Simulation summary

With DFT (PBEsol), we obtain for Al substituting for Ga in Mg5GaSn (space group P4/mmm) (1 in 8) a ΔE<sub>sub</sub> of 0.69 eV.
With r2SCAN+rVV10, we obtain for Ni incorporated on the Nb sublattice (Ni<sub>Nb</sub>) in B-Nb<sub>2</sub>O<sub>5</sub> (sublattice concentration 1/8) (remark: doubtful: it includes the strain energy of another functional's geometry) a ΔE<sub>sub</sub> of 9.98 eV.
Calculations on Sc incorporated on the Hf sublattice (Sc<sub>Hf</sub>) in AlNi<sub>2</sub>Hf<sub>2</sub>Sb (space group #43) (sublattice concentration 1/8) with vdW-DF3-opt2 yield a ΔE<sub>sub</sub> of 0.14 eV.
With r2SCAN meta-GGA, we obtain for Zn incorporated on the Ga sublattice (Zn<sub>Ga</sub>) in GaCu<sub>2</sub>La<sub>2</sub> (space group #127) (sublattice concentration 1/6) a ΔE<sub>sub</sub> of 0.62 eV.
With WC, we obtain for Ga incorporated on the B sublattice (Ga<sub>B</sub>) in Ni<sub>2</sub>B (space group #140) (sublattice concentration 1/8) (remark: doubtful: it includes the strain energy of another functional's geometry) a ΔE<sub>sub</sub> of 1.72 eV.
With DFT (PBEsol), we obtain for Al substituting for Si in Y3Co7Si2 (space group C2/m) (1 in 6) (remark: doubtful: it relaxed to a cell whose proportions differ from the given one's by over 8%) a ΔE<sub>sub</sub> of 0.99 eV.
With r2SCAN+SOC, we obtain for Bi incorporated on the P sublattice (Bi<sub>P</sub>) in TaP (space group #109) (sublattice concentration 1/18) (remark: doubtful: it includes the strain energy of another functional's geometry) a ΔE<sub>sub</sub> of 4.60 eV.
With DFT (PBEsol), we obtain for Pt substituting for Pd (next to 4 Ag and 8 Pd) in Pd6AuAg (space group P4/mmm) (1 in 24) a ΔE<sub>sub</sub> of 0.01 eV.
With DFT (PBEsol), we obtain for Bi substituting for Al in V3Al (space group Pm-3n) (1 in 8) a ΔE<sub>sub</sub> of 0.89 eV.
Calculations on Mo incorporated on the Ta sublattice (Mo<sub>Ta</sub>) in 2H-TaS<sub>2</sub> (space group #194) (sublattice concentration 1/8) with TM (remark: doubtful: it includes the strain energy of another functional's geometry) yield a ΔE<sub>sub</sub> of 0.59 eV.
Calculations on Nb incorporated on the Sn sublattice (Nb<sub>Sn</sub>) (site 1 of 2) in PtSn<sub>2</sub>HfSe<sub>8</sub> (space group #156) (sublattice concentration 1/6) with rev-vdW-DF2 (remark: doubtful) yield a ΔE<sub>sub</sub> of -1.21 eV.
Calculations on Cu substituting for Ga in Mg2Zn3Ga4 (space group Fmmm) (1 in 16) with r2SCAN meta-GGA yield a ΔE<sub>sub</sub> of -0.18 eV.
With DFT (PBEsol), we obtain for Sc substituting for Ca (18-fold site) in Ca3Au9Sn2 (space group C2/m) (1 in 6) a ΔE<sub>sub</sub> of 0.00 eV.
With SCAN+rVV10, we obtain for Sn incorporated on the Al sublattice (Sn<sub>Al</sub>) (site 1 of 2) in D022 Al<sub>3</sub>Nb (sublattice concentration 1/27) (remark: doubtful: it includes the strain energy of another functional's geometry) a ΔE<sub>sub</sub> of 1.24 eV.
With DFT (PBEsol), we obtain for In incorporated on the Cd sublattice (In<sub>Cd</sub>) (4-fold site) in Cd<sub>4</sub>NaAs<sub>3</sub> (space group #166) (sublattice concentration 1/16) a ΔE<sub>sub</sub> of 0.23 eV.
Calculations on In incorporated on the Si sublattice (In<sub>Si</sub>) in PdPtSi (space group #129) (sublattice concentration 1/8) with DFT (PBEsol) yield a ΔE<sub>sub</sub> of 0.69 eV.